DFT results

## O2 on Pb(111) precovered with 1/2 ML O
PET-MAD (a learned potential) results
O2 dissociation barrier: 0.00 eV
O2 dissociative adsorption energy: -6.34 eV

## O2 on Ti(0001) precovered with 1/4 ML O
r2SCAN (our DFT code, free layers: 2, layers: 4, vacuum ang: 20) results
O2 dissociation barrier: 0.00 eV
O2 dissociative adsorption energy: -11.9 eV
work function before O2 arrives: 4.27 eV

## O2 on clean Ru(0001) under +4% strain
PET-MAD (a learned potential) results
O2 dissociation barrier: 0.00 eV
O2 dissociative adsorption energy: -7.66 eV

## O2 on adsorbate-free Rh(111)
PET-MAD (a learned potential) results
O2 dissociation barrier: 0.00 eV
O2 dissociative adsorption energy: -5.59 eV

## O2 on an O-precovered Ru monolayer on Re(0001) (3/4 ML O)
PET-MAD (a learned potential) results
O2 dissociation barrier: 0.00 eV
O2 dissociative adsorption energy: -4.34 eV

## O2 on Ta(110) with 3/8 ML of preadsorbed O next to the pair
the mean of r2SCAN and BEEF-vdW results
O2 dissociation barrier: 0.00 eV
O2 dissociative adsorption energy: -9.30 eV
work function before O2 arrives: 4.73 eV

## O2 on adsorbate-free Pd(111)
the mean of r2SCAN and BEEF-vdW results
O2 dissociation barrier: 0.00 eV
O2 dissociative adsorption energy: -2.33 eV
work function before O2 arrives: 5.37 eV

## O2 on clean Co(0001) under +6% strain
r2SCAN (VASP, k points: 12) results
O2 dissociation barrier: 0.00 eV
O2 dissociative adsorption energy: -5.90 eV
work function before O2 arrives: 4.54 eV

## O2 on an O-precovered Rh monolayer on Pt(111) (1/4 ML O)
the mean of r2SCAN and BEEF-vdW results
O2 dissociation barrier: 0.00 eV
O2 dissociative adsorption energy: -3.65 eV
work function before O2 arrives: 5.70 eV

## O2 on Ir(111) with 3/8 ML of preadsorbed O next to the pair
r2SCAN (our DFT code) results
O2 dissociation barrier: 0.10 eV
O2 dissociative adsorption energy: -2.18 eV
work function before O2 arrives: 6.04 eV

## O2 interacting with the -4.5%-strained W(110) slab carrying 3/4 ML of chemisorbed oxygen
BEEF-vdW (VASP) results
O2 dissociation barrier: 0.00 eV
O2 dissociative adsorption energy: -6.47 eV
work function before O2 arrives: 6.50 eV

## O2 on a clean Au monolayer on W(110) under +8% strain
PET-MAD (a learned potential, free layers: 2, layers: 4) results
O2 dissociation barrier: 0.00 eV
O2 dissociative adsorption energy: -1.72 eV

## O2 on a monolayer of Zn on Ru(0001), with oxygen at 3/8 ML, away from the pair
PET-MAD (a learned potential) results
O2 dissociation barrier: 0.00 eV
O2 dissociative adsorption energy: -6.00 eV

## O2 on O-precovered 1 ML Os/Co(0001) (3/4 ML O, +10% strain)
the mean of r2SCAN and BEEF-vdW results
O2 dissociation barrier: 0.78 eV
O2 dissociative adsorption energy: -2.87 eV
work function before O2 arrives: 6.21 eV

## O2 interacting with the -2%-strained Nb(110) slab carrying 1/4 ML of chemisorbed oxygen
the mean of r2SCAN and BEEF-vdW results
O2 dissociation barrier: 0.00 eV
O2 dissociative adsorption energy: -9.50 eV
work function before O2 arrives: 4.66 eV

## O2 on adsorbate-free Be(0001)
HSE06 (VASP) results
O2 dissociation barrier: 0.32 eV
O2 dissociative adsorption energy: -8.30 eV
work function before O2 arrives: 5.54 eV

## O2 on O-precovered 1 ML Os/Cu(111) (3/4 ML O, +4% strain)
PET-MAD (a learned potential) results
O2 dissociation barrier: 0.00 eV
O2 dissociative adsorption energy: -4.72 eV

## O2 on clean Au(111) under +3% strain
PET-MAD (a learned potential) results
O2 dissociation barrier: 0.00 eV
O2 dissociative adsorption energy: -2.03 eV

## O2 on O-precovered 1 ML Au/Nb(110) (1/4 ML O, +6.3% strain)
PET-MAD (a learned potential) results
O2 dissociation barrier: 0.00 eV
O2 dissociative adsorption energy: -7.32 eV

## O2 on Os(0001) precovered with 3/4 ML O
PET-MAD (a learned potential) results
O2 dissociation barrier: 0.00 eV
O2 dissociative adsorption energy: -4.69 eV

## O2 on Pt(111) precovered with 1/2 ML O
PET-MAD (a learned potential, free layers: 2, layers: 4) results
O2 dissociation barrier: 0.00 eV
O2 dissociative adsorption energy: -1.02 eV

## O2 on an O-precovered Zn monolayer on Os(0001) (1/4 ML O)
BEEF-vdW (Quantum ESPRESSO) results
O2 dissociation barrier: 0.00 eV
O2 dissociative adsorption energy: -3.33 eV

## O2 on Ag(111), bare
BEEF-vdW (Quantum ESPRESSO) results
O2 dissociation barrier: 0.85 eV
O2 dissociative adsorption energy: -0.48 eV
work function before O2 arrives: 4.69 eV

## O2 on an O-precovered Os monolayer on Re(0001) (3/4 ML O)
PET-MAD (a learned potential) results
O2 dissociation barrier: 0.00 eV
O2 dissociative adsorption energy: -4.71 eV

## O2 on an adsorbate-free gold monolayer supported on the magnesium (0001) surface
PET-MAD (a learned potential) results
O2 dissociation barrier: 0.00 eV
O2 dissociative adsorption energy: -10.3 eV

## O2 on a monolayer of Ru on Pt(111), with oxygen at 1/4 ML
PET-MAD (a learned potential) results
O2 dissociation barrier: 0.00 eV
O2 dissociative adsorption energy: -6.82 eV

## O2 on an O-precovered Cu monolayer on Ni(111) (1/4 ML O)
the mean of r2SCAN and BEEF-vdW results
O2 dissociation barrier: 0.51 eV
O2 dissociative adsorption energy: 0.325 eV
work function before O2 arrives: 6.19 eV